## F replacing O in the TiN(001)/m-ZrO₂(010)/TiN(001) stack with 5.5 additional O per square nanometre, 2.0 Å from the electrode's outer plane at interface 1, at a site bonded to 1 Ti + 2 Zr, 9.2×10¹³ per cm²
LAK results
remark: one site in one model
ΔN_Bader of the electrode due to the defect (positive for electrons gained): 0.36
fluorine Bader charge: -0.81 e

## substitutional Al on the Hf site in the TiN(001)/m-HfO₂(010)/TiN(001) metal–insulator–metal stack, 5.7 Å from the electrode's outer plane at interface 1, in the monoclinic HfO2, at a site bonded to 6 O, 9.4×10¹³ per cm²
HSE results
remark: one site in one model; includes another atom's leaving its site
ΔN_Bader of the electrode due to the defect (positive for electrons gained): -0.52
shortest bond length of the Al atom, to O: 1.82 Å
aluminum Bader charge: 2.58 e

## La on Al's site in a stack of amorphous Al₂O₃ between Mo(110) electrodes with 6.2 more O per nm², 5.5 Å from the electrode's outer plane at interface 1, in the amorphous Al2O3, at a site bonded to 5 O, 8.9×10¹³ per cm²
HSE results
remark: one site in one model; the defect moves or rebonds away from this site; another charge is nearly as low
ΔN_Bader of the electrode due to the defect (positive for electrons gained): -0.20
shortest bond length of the La atom, to O: 2.28 Å
lanthanum Bader charge: 2.28 e

## interstitial C in a stack of orthorhombic Hf0.5Zr0.5O2 between TiN(111) electrodes with 5.6 more O per nm², 1.4 Å from the electrode's outer plane at interface 1, 6.3×10¹³ per cm²
GGA-PBEsol results
remark: one site in one model; the defect moves or rebonds away from this site
ΔN_Bader of the electrode due to the defect (positive for electrons gained): -0.55
carbon Bader charge: -1.87 e

## O site occupied by F in a stack of amorphous SiO₂ between two W(110) contacts with an extra 1.8 O per nm², 3.0 Å from the electrode's outer plane at interface 1, at a site bonded to 1 Si + 2 W, 8.8×10¹³ per cm²
LAK results
remark: one site in one model; the defect moves or rebonds away from this site
ΔN_Bader of the electrode due to the defect (positive for electrons gained): 0.56
fluorine Bader charge: -0.90 e

## V_O in an Mo(110)/m-HfO₂(010)/Mo(110) stack with 5.6 extra O atoms per nm², 1.7 Å from the electrode's outer plane at interface 2, at a site bonded to 2 Hf + 2 Mo, 9.4×10¹³ per cm²
LAK results
remark: one site in one model
ΔN_Bader of the electrode due to the defect (positive for electrons gained): 0.92

## V_O in an W(110)/a-Al₂O₃/W(110) stack with 6.2 extra O atoms per nm², 1.4 Å from the electrode's outer plane at interface 2, at a site bonded to 1 Al + 3 W, 8.8×10¹³ per cm²
GGA-PBEsol results
remark: one site in one model
ΔN_Bader of the electrode due to the defect (positive for electrons gained): 1.02

## Al on Zr's site in a stack of orthorhombic Hf0.5Zr0.5O2 between W(001) electrodes with 6.0 more O per nm², 3.1 Å from the electrode's outer plane at interface 1, in the orthorhombic Hf0.5Zr0.5O2, at a site bonded to 7 O, 7.5×10¹³ per cm²
HSE results
remark: one site in one model
ΔN_Bader of the electrode due to the defect (positive for electrons gained): -0.37
aluminum Bader charge: 2.57 e

## interstitial O in the stack Mo(110)/amorphous SiO₂/Mo(110), with 1.8 additional O/nm², 1.2 Å from the electrode's outer plane at interface 1, 8.9×10¹³ per cm²
HSE results
remark: one site in one model
ΔN_Bader of the electrode due to the defect (positive for electrons gained): -1.06
oxygen Bader charge: -1.13 e

## F_O point defect in a-SiO₂ sandwiched by Pt(111) contacts, 2.2 Å from the electrode's outer plane at interface 1, at a site bonded to 2 Pt + 1 Si, 9.9×10¹³ per cm²
GGA-PBEsol results
remark: one site in one model
ΔN_Bader of the electrode due to the defect (positive for electrons gained): 0.39
fluorine Bader charge: -0.86 e

## hydrogen on oxygen's site in a stack of monoclinic HfO₂(010) sandwiched between W(110) electrodes, 1.5 Å from the electrode's outer plane at interface 1, at a site bonded to 1 Hf + 2 W, 9.4×10¹³ per cm²
LAK results
remark: one site in one model; includes another atom's leaving its site
ΔN_Bader of the electrode due to the defect (positive for electrons gained): 0.45
hydrogen Bader charge: -0.62 e

## Ru on Al's site in a stack of amorphous Al2O3 between Ru(0001) electrodes, 2.0 Å from the electrode's outer plane at interface 1, at a site bonded to 3 O + 2 Ru, 10.5×10¹³ per cm²
LAK results
remark: one site in one model
ΔN_Bader of the electrode due to the defect (positive for electrons gained): -0.81
ruthenium Bader charge: 0.76 e